First-principles data

Crystal  Space group  Functional  Result
ZrCu  Pm-3m, No. 221  r2SCAN  magnetization 0.26 T; electron spin polarisation at εF -3 %
Eu2SiO3Cl2  I4/m, No. 87  r2SCAN  magnetization 1.11 T
FePdAu2  P4/mmm, No. 123  r2SCAN  magnetization 0.63 T; electron spin polarisation at εF -36 %
MoFe14Si  Cmmm, No. 65  r2SCAN  magnetization 2.11 T; electron spin polarisation at εF -28 %
Ca2YbNbO6  Pc  r2SCAN  magnetization 0.090 T
HfMnCo2Ir2Al2  P-4m2, No. 115  r2SCAN  magnetization 0.53 T; electron spin polarisation at εF 77 %
Cr2Ni3Rh4  C2/m  r2SCAN  magnetization 0.15 T; electron spin polarisation at εF 57 %
Sr4Sn2N  I41/amd, No. 141  r2SCAN  magnetization 0.031 T; electron spin polarisation at εF 31 %